formula	symmetry	case	functional	remark	result
beta-Si₃N₄	-	migration of the lanthanum interstitial, path: the lowest for long-range travel along one line, charge +3	r2SCAN meta-GGA	not checked against measurements	migration barrier at a hydrostatic volume change of -1.5% 0.259 eV; migration barrier at a hydrostatic volume change of +1.5% 0.272 eV; migration barrier at -2% biaxial strain in the (001) plane 0.305 eV; migration barrier at +2% biaxial strain in the (001) plane 0.229 eV; migration barrier at -1% strain under uniaxial stress along [100] 0.272 eV; migration barrier at +1% strain under uniaxial stress along [100] 0.261 eV
amorphous In-Ga oxide (In:Ga = 3:1)	-	In atom (bonded to 6 O at 2.06 to 2.28 Å), defect-free, quenched sample 2	LAK on r2SCAN geometries	such values missed their lab check, which had only other elements; a learned potential made the glass; the sign means little, as η is near 1	quadrupole coupling C_Q of ¹¹⁵In -220 MHz
ferroelectric orthorhombic ZrO₂	-	argon in an interstitial position (Arᵢ)	G₀W₀@r2SCAN + r2SCAN relaxation energies	the carriers may be the host's own; a lower state may be missing; an unsure finite-size correction; a charge may not be stable; the host's gap may be too narrow; the carriers probably lie mostly on the host's atoms; the guest may have taken a host atom's site; not converged with the cell's size; not checked against measurements	transition level above valence band (+4/+3) 0.76 eV
Te–I pair (neutral atoms, isolated)	-	lowest electronic state found, relative to the separated-atom limit	scalar-relativistic CCSD(T)	not checked against measurements	interaction energy (0.8 Å apart) 798.4 eV; interaction energy (0.9 Å apart) 509.6 eV; interaction energy (1 Å apart) 327.4 eV; interaction energy (1.1 Å apart) 214.7 eV; interaction energy (1.2 Å apart) 144.3 eV; interaction energy (1.3 Å apart) 98.81 eV
amorphous Ga₂O₃ containing an H_i defect	-	charge +1 (hydroxyl), O–Ga bond lengths 1.86 and 1.95 Å, H to next O 1.62 Å	r2SCAN meta-GGA	a learned potential made the glass; this method's wavenumbers just missed their lab check	harmonic O-H stretch wavenumber 2877 cm-1; O-H bond length 1.009 Å; Bader charge of H 0.63 e
fluorinated wurtzite-type ZnO(0001) terminated by 5.6 bridge-bonded F per nm², following 1:2 O-to-F exchange of 3.7 O per nm²	-	reaction O(surface) + F2(g) → 2 F(surface) + 1/2 O2(g), 1.08 nm² supercell	RPBE//r2SCAN+rVV10	not checked against measurements; the polar slab has an unscreened field	mean reaction energy (from zero up to this coverage) -4.29 eV
free-standing (001) slab of polar orthorhombic (Pca21) HfO₂ with 6 cation layers	-	polar axis [001], coverage of 1 H₂O per 26 Å² on each face, with 1 H⁺ per 26 Å² shifted from the positive face to the negative face	HSE06 on r2SCAN+rVV10 geometries	not checked against measurements; rough, as the bare film leaves this phase	energy change from the bare film (per cell, taking up H2O, negative if favorable) -2.120 eV
reaction RuCp2* → Ru(Cp)* + (Cp)* on Ru(0001)	-	-	r2SCAN+rVV10//rev-vdW-DF2	this method puts whole depositions too far uphill	reaction energy (each species adsorbed separately) -2.42 eV
WSi2	I4/mmm	C11b structure, in compression along [100], other stresses relaxed	r2SCAN meta-GGA	-	distance between the Si-Si neighbours that the load stretches most (at 0% compressive strain) 2.576 Å; distance between the Si-Si neighbours that the load stretches most (at 0.8% compressive strain) 2.580 Å; distance between the Si-Si neighbours that the load stretches most (at 2% compressive strain) 2.586 Å; distance between the Si-Si neighbours that the load stretches most (at 4% compressive strain) 2.597 Å; distance between the Si-Si neighbours that the load stretches most (at 6% compressive strain) 2.607 Å; distance between the Si-Si neighbours that the load stretches most (at 8% compressive strain) 2.620 Å
Si	-	ruthenium in an interstitial position (Ruᵢ), S = 1 center with charge 0, pseudo-Td symmetry	r2SCAN on HSE06 geometries	-	net spin on all the Ru atoms 0.98 electrons; net spin on all the Si atoms 1.02 electrons
gaseous Sn(SiH3)2	-	name: bis(silyl)tin	binary-encounter-Bethe (BEB) theory on Hartree-Fock orbitals with an ωB97M-V threshold	not checked against measurements	total electron-impact ionization cross section at 70 eV 13.7 Å²; total electron-impact ionization cross section at 100 eV 12.4 Å²; total electron-impact ionization cross section at 200 eV 8.84 Å²; total electron-impact ionization cross section at 500 eV 4.78 Å²; total electron-impact ionization cross section at 1000 eV 2.80 Å²
amorphous hydrogenated silicon carbonitride (a-SiCN:H) containing 39 at.% hydrogen (Si₃₆N₂₂C₂₈H₅₄ model)	-	reaction Si-CH3 + NH3 → Si-NH2 + CH4 of one molecule with one Si-CH3 bond, attack on Si bonded to 2 N and 2 C, cleaving one typical 1.87 Å bond to C that carries 3 H and 1 Si, at 107°, 111° and 115° to that bond	PBE0-D3(BJ) on r2SCAN+rVV10 geometries	barely checked against measurements; the glass is a bond-switching model; probably about 0.2 eV too low, to judge by coupled cluster on molecules	transition-state energy (relative to the free gas and the empty glass) 2.24 eV